Computed values

At the HSE03 level, a PdTl₂F₆(110) slab (Fm3̄m) (12.1 Å thin film) shows an ionization energy of 8.32 eV.
At the HISS level, a neutral Ti-on-Ga antisite defect (site 1 of 2) in TiGa₆ (P6₃/mmc) (supercell of 28 atoms) (remark: doubtful: the average over energy may be far from the value at the Fermi level itself, and can even change the other way) shows a density of states within about 0.4 eV of the Fermi level of 0.280 states/eV per atom.
According to SevenNet-l3i5 (machine-learned potential), SrPb2Te3 (P-3m1) has a volume of 36.7 Å³/atom.
According to r²SCAN, Ta at the Nb position in Nb₂VMo₅ (I4/mmm) (12.5% Ta doping) has a lattice constant a of 6.329 Å, a lattice constant c of 6.332 Å, a mean distance from the doped site to its 8 nearest neighbours of 2.744 Å and a change in volume per atom of -0.092 %.